First-principles data

wurtzite GaN (space group P63mc), Ge on Ga's site next to Mn on Ga's site, charge 0, spin 5/2, about C1 symmetry, nucleus: Ga with 4 N at 1.91 to 1.96 Å, 3.18 Å from the atom with the most spin, the higher in isotropic coupling's size of 2 such
functional: r2SCAN on HSE06 geometries
remark: the isotropic part lacks core polarization; in a test radical the isotropic part was over 25% off the all-electron value
⁶⁹Ga isotropic hyperfine coupling: 10.7 MHz
⁶⁹Ga anisotropic hyperfine parameter b (A∥ = a + 2b): 0.63 MHz

β-gallium(III) oxide, S$_{\mathrm{O}}$, charge +1, spin 1/2, on the O site with 3 Ga at a mean 1.91 Å, about C1 symmetry, nucleus: Ga with 4 O at 1.82 to 1.87 Å, 2.98 Å from the atom with the most spin
functional: HSE06
remark: this charge is never the stable one; the isotropic part lacks core polarization
⁶⁹Ga isotropic hyperfine coupling: -34.2 MHz
⁶⁹Ga anisotropic hyperfine parameter b (A∥ = a + 2b): -0.88 MHz